| compound | case | functional | remark | E_vac − EF [eV] |
|---|---|---|---|---|
| Ge2S3Te | free-standing 2D crystal | WC | doubtful | 5.4 |
| ZrSiTe | sheet, +2% uniaxial strain along a shortest lattice vector | r2SCAN meta-GGA | - | 4.9 |
| Mo2ReS8W | free-standing 2D crystal, +2% uniaxial strain along a shortest lattice vector | DFT (PBEsol) | - | 4.1 |
| HfSe8Ti2Zr | free-standing 2D crystal, +1% uniaxial strain in its plane, at right angles to a shortest lattice vector, other dimensions held | DFT (PBEsol) | - | 5.3 |
| GeSeTe | free-standing 2D crystal, -0.5% biaxial strain in its plane | r2SCAN meta-GGA | doubtful | 5.3 |
| HfS6TaZr | free-standing 2D crystal, +1.2% biaxial strain in its plane | r2SCAN meta-GGA | doubtful | 5.2 |
| MoSn3Se8 | sheet | PBEsol+SOC | not the ground state | 5.5 |
| S7SeW3Zr | free-standing 2D crystal | DFT (PBEsol) | doubtful | 5.7 |
| SeSnTe | free-standing 2D crystal, +3% biaxial strain in its plane | rev-vdW-DF2 | - | 5.8 |
| MoS6Ta2 | free-standing 2D crystal | HSE06 hybrid DFT | doubtful: this k-mesh is coarse for a metal | 6.2 |
| Cd4Se3Te | free-standing 2D crystal | DFT-LDA | doubtful | 5.0 |
| ClOTi | free-standing 2D crystal | DFT (PBEsol) | - | 5.2 |
| TaMoS2Se2 | sheet | DFT-LDA | doubtful | 6.1 |
| HfS2Se2Ta | free-standing 2D crystal, +2.4% biaxial strain in its plane | DFT-LDA | - | 5.2 |
| NbTe4W | free-standing 2D crystal, +2% uniaxial strain in its plane, at right angles to a shortest lattice vector, other dimensions held | DFT (PBEsol) | - | 5.0 |
| Se4SnZr | free-standing 2D crystal | r2SCAN meta-GGA | - | 6.2 |